First-principles data

GaZn2Sc3 (space group P-3m1, #164)
functional: DFT-r2SCAN
product of resistivity and electron mean free path along the least favourable axis: 15.9 ×10⁻¹⁶ Ω m²

Ca3MgCu3 (space group P21/m)
functional: DFT-r2SCAN
product of resistivity and electron mean free path along the least favourable axis: 25.9 ×10⁻¹⁶ Ω m²

Sc3Hf2Cu3 (space group Immm)
functional: DFT-r2SCAN
product of resistivity and electron mean free path along the least favourable axis: 17.8 ×10⁻¹⁶ Ω m²

InPd4Fe (space group C2/m, #12)
functional: DFT-r2SCAN
product of resistivity and electron mean free path along the least favourable axis: 13.6 ×10⁻¹⁶ Ω m²
current spin polarisation P: 56 %